DFT results

HCl(ads) on Cl-precovered Mo(321) with an Cl areal density of 9.0 × 10^14 cm⁻², 1.11 nm² cell
functional: rev-vdW-DF2
remark: this method missed its lab check on clean surfaces
surface binding energy of the adsorbate, E_b (negative if bound): -0.21 eV

CHNH2* dissociation into NH2* and CH* on the N/Ti-terminated TiN(100) surface
functional: harmonic transition-state theory on r2SCAN+rVV10//rev-vdW-DF2
remark: the same calculation in rev-vdW-DF2 missed its lab check on barriers
log10 of the forward rate coefficient in s⁻¹ at 200 °C: 4.4
log10 of the forward rate coefficient in s⁻¹ at 300 °C: 6.0
log10 of the forward rate coefficient in s⁻¹ at 400 °C: 7.2
log10 of the site-normalized backward rate constant in s⁻¹ at unit coverages, 300 °C: 4.4

a-InGaZnO (In:Ga:Zn = 2:2:1), O atom (bonded to 2 In and 1 Ga; 3.74 Å from the defect) at interstitial H (charge -1; as H on metal; nearest metals In at 1.9 Å, In at 1.9 Å, Zn at 3.0 Å, Ga at 3.3 Å and In at 3.4 Å)
functional: DFT (r2SCAN)
remark: such values missed their lab check; a learned potential made the glass; usually not the lowest form at this charge
¹⁷O quadrupolar coupling constant C_Q: 3.99 MHz
electric field gradient asymmetry parameter: 0.74

ReI4 → ReI3 + I (gas phase)
functional: PBE0-D3(BJ)//ωB97X-D3(BJ)
remark: not checked against measurements
D_0: 2.25 eV

AlCu3 in Pmmn, random distribution of Cu on the Al sublattice, 6.2 per 100 lattice sites, or 25% of the Al sites
functional: DFT (PBEsol)
Fermi-level DOS per atom: 0.30 states/(eV atom)

OH-terminated amorphous HfO2 (6.7 OH nm⁻²), reaction Hf(NEtMe)4 → HfC12H32N4(H)* (in which the surface's O-H bond parts, with what it took from the surface in brackets; Hf(NEtMe)4 = tetrakis(ethylmethylamido)hafnium) at a full inhibitor layer of butylphosphonic acid (bound by BuPO3H2 + OH* → PC4H10O3* + H2O; 3.3 per nm²), less one molecule per cell,, 1.19 nm² cell, gas at 10 Pa
functional: transition-state theory on rev-vdW-DF2//r2SCAN+rVV10
remark: not checked against measurements; from a constrained structure, not a true saddle; one patch of a glass that a learned potential made; with estimated vibrations
Arrhenius E_a of the reaction from the adsorbed state at 250 °C: 0.05 eV
log10 of the first-order rate constant for reaction of the adsorbed species, in s⁻¹, at 250 °C: 8.9
log10 k_r (reverse reaction, k_r in s⁻¹) at 250 °C: 7.9
log10 of the forward turnover frequency in s⁻¹ at 250 °C, neglecting the reverse reaction: 3.5

aqueous-phase complex formation equilibrium [Al(H2O)6]³⁺ + NCS⁻ ⇄ [Al(NCS)(H2O)5]²⁺ + H2O, ligand, in any protonation state: thiocyanate
functional: PBE0-D3(BJ)/SMD//B3LYP-D4 with 12 explicit outer waters
remark: the same calculation in ωB97M-V/SMD missed its lab check; the method's mean absolute error on like measurements is 2.2 log units
log K for binding at 25 °C: 1.2

amorphous SiO2 surface with 4.1 OH groups per nm², band of the twist of CH2 bonded to C and N (mixed with the rock of CH3 bonded to C; 3 modes per cell) at the reacting site before the step O-H* + O-Hf(NEtMe)3* → (O)2Hf(NEtMe)2* + HNEtMe (earlier: Hf(NEtMe)4 binds at O-H and loses NEtMe as HNEtMe), 1.5 nm² cell
functional: r2SCAN+rVV10
remark: not checked against measurements; one small patch, and a learned potential made the glass
per-cell infrared absorption intensity for light polarized normal to the surface: 0.7 km/mol

reaction Rh(hfac)(CO)2* + O* → Rh(CO)2* + CF3C(O)2CHC(CF3)O* on Rh(111), hfac: hexafluoroacetylacetonate
functional: harmonic transition-state theory on RPBE//rev-vdW-DF2
remark: the saddle is only one stage's, and another may be higher; DFT didn't follow the whole path
lg(k_f/s⁻¹) at 200 °C, site-normalised, unit coverages: -1.2
lg(k_f/s⁻¹) at 300 °C, site-normalised, unit coverages: 1.2
lg(k_f/s⁻¹) at 400 °C, site-normalised, unit coverages: 2.8
log10 of the site-normalized backward rate constant in s⁻¹ at unit coverages, 300 °C: 8.3

V_O with NH added, near the amorphous SiO2/amorphous InGaZnO4 interface, 1.3 Å into the amorphous InGaZnO4 from interface 1
functional: hybrid DFT (HSE06)
remark: one site in one model; shallow levels aren't counted; the passivant doesn't stay bonded at the defect; includes a wider rearrangement of the stack
q(E_F = E_VBM), a-InGaZnO4: 4 e
thermodynamically stable charge state for E_F at the a-InGaZnO4 CBM: 0.00 e

the reaction CH3NHCH2* → CH3NHCH* + H* on Co(0001)
functional: rev-vdW-DF2
remark: not checked against measurements
reaction energy with each species adsorbed separately: -0.09 eV

Si(100)-2×1 with each dimer capped by one NH2 and one H and all NH2 aligned along one side of the row, etch step (*Si)2(*SiH)Si(NH2) + H2O(g) + H2O(g) → (*Si)2(*SiH)Si(OH) + H2O(g) + NH3(g) (H2O replacing NH2, with a second H2O as the proton's relay), 1.18 nm² cell
functional: RPBE//r2SCAN+rVV10
remark: not checked against measurements
coadsorption energy E_coads of both reactant molecules (negative = bound): -0.36 eV
energy of reaction for infinitely separated reactants and products: -0.43 eV
energy change on forming the adsorbed products from the separated reactants: -0.25 eV
desorption energy E_des of both gas-phase products: -0.18 eV